Calculated properties

[r²SCAN] BaNi2Bi2O8 (R-3) (remark: doubtful: it includes the strain energy of another functional's geometry): enthalpy of formation = -1.25 eV atom⁻¹